First-principles data

C12H12DyNaO12 [C222_1] by r2SCAN+rVV10 (remark: 4f levels left out) -> computed lowest direct bandgap 3.04 eV
Al2 O9 Sr3 W1 [P-3m1] by HSE06 -> computed lowest direct bandgap 3.58 eV, computed band gap including spin-orbit coupling 3.39 eV, computed E_g^dir (with SOC) 3.48 eV
Ba2 Ce1 O6 Th1 [P2_1/c] by HSE06 -> computed lowest direct bandgap 4.10 eV, computed band gap including spin-orbit coupling 3.67 eV, computed E_g^dir (with SOC) 3.70 eV
Cd1 Cu1 F6 Rb1 [Imma] by r²SCAN -> computed lowest direct bandgap 1.49 eV
NaZnCrCl6 [P-31c] by HSE06 -> computed lowest direct bandgap 4.11 eV
C9H17NO4 [P2_1] by HSE06 -> computed lowest direct bandgap 6.81 eV, computed band gap including spin-orbit coupling 6.81 eV
Mn1 Na2 Pu1 S4 [P2/m] by HSE06 -> computed lowest direct bandgap 1.33 eV
Bi2 Ir1 O6 [Pc] by HSE06 -> computed lowest direct bandgap 0.91 eV
manganese tungstate [C2/c] by r2SCAN+U -> computed lowest direct bandgap 2.52 eV, computed band gap including spin-orbit coupling 2.44 eV
Ca6ZrSe8 [Fm-3m] by HSE06 -> computed lowest direct bandgap 2.50 eV, computed band gap including spin-orbit coupling 2.34 eV, computed E_g^dir (with SOC) 2.34 eV
H1 O4 V2 [Pm] by HSE06 -> computed lowest direct bandgap 1.82 eV
As1 Cr1 O6 Sc1 [P4_2nm] by HSE06 -> computed lowest direct bandgap 1.64 eV
H3 O8 Rb1 S2 [P2_1/c] by HSE06 -> computed lowest direct bandgap 7.75 eV, computed band gap including spin-orbit coupling 7.73 eV
M'-fergusonite erbium tantalate by HSE06 (remark: 4f levels left out) -> computed lowest direct bandgap 6.13 eV, computed band gap including spin-orbit coupling 5.65 eV, computed E_g^dir (with SOC) 6.05 eV
Rb4AuI2Br [P2/m] by HSE06 -> computed lowest direct bandgap 3.94 eV, computed band gap including spin-orbit coupling 3.87 eV, computed E_g^dir (with SOC) 3.87 eV
F6 Mg1 Ra2 [I4/mmm] by HSE06 -> computed lowest direct bandgap 8.54 eV, computed band gap including spin-orbit coupling 8.40 eV, computed E_g^dir (with SOC) 8.40 eV
Rb2 S1 Se2 Si1 [C2/m] by HSE06 -> computed lowest direct bandgap 3.47 eV, computed band gap including spin-orbit coupling 3.46 eV
Mg3 Np1 O6 [R-3] by r²SCAN -> computed lowest direct bandgap 2.28 eV, computed band gap including spin-orbit coupling 1.85 eV
Ba1 K2 O6 Pu1 [P2_1/c] by r²SCAN -> computed lowest direct bandgap 0.77 eV, computed band gap including spin-orbit coupling 0.35 eV
monoclinic rubidium tantalate [C2/m] by HSE06 -> computed lowest direct bandgap 5.26 eV, computed band gap including spin-orbit coupling 5.14 eV, computed E_g^dir (with SOC) 5.24 eV
cubic double perovskite Sr2CrSbO6 by HSE06 -> computed lowest direct bandgap 3.19 eV, computed band gap including spin-orbit coupling 3.19 eV
Cs3Tl3SrBr8 [R-3m] by HSE06 -> computed lowest direct bandgap 4.59 eV, computed band gap including spin-orbit coupling 4.18 eV, computed E_g^dir (with SOC) 4.34 eV
Ba1 O6 Ru1 Ta1 [P312] by HSE06 -> computed lowest direct bandgap 2.87 eV
P2 S6 Ti1 [Fdd2] by HSE06 -> computed lowest direct bandgap 2.41 eV, computed band gap including spin-orbit coupling 2.38 eV
Mg6CrN5 [P63/mcm] by HSE06 -> computed lowest direct bandgap 2.25 eV
Cs2 O12 Sn1 W3 [C2] by HSE06 -> computed lowest direct bandgap 4.46 eV, computed band gap including spin-orbit coupling 4.34 eV, computed E_g^dir (with SOC) 4.37 eV
C6H8O4Zn [P-1] by HSE06 -> computed lowest direct bandgap 6.92 eV, computed band gap including spin-orbit coupling 6.92 eV
Bi1 F1 O4 S1 [C2/m] by HSE06 -> computed lowest direct bandgap 5.69 eV, computed band gap including spin-orbit coupling 4.76 eV, computed E_g^dir (with SOC) 4.77 eV
lithium hexafluorophosphate [R-3] by HSE06 -> computed lowest direct bandgap 10.79 eV, computed band gap including spin-orbit coupling 10.78 eV
O5 Rb4 Rh1 [I4] by HSE06 -> computed lowest direct bandgap 2.12 eV
Cu6 Hg3 S12 Sb4 [R3] by HSE06 -> computed lowest direct bandgap 1.11 eV, computed band gap including spin-orbit coupling 1.09 eV, computed E_g^dir (with SOC) 1.09 eV
Li4 Mn1 O6 W1 [C2] by r2SCAN+U -> computed lowest direct bandgap 1.96 eV, computed band gap including spin-orbit coupling 1.78 eV